CrMnAs [F-43m]
functional: r²SCAN
net magnetic moment: 0.00 μB per atom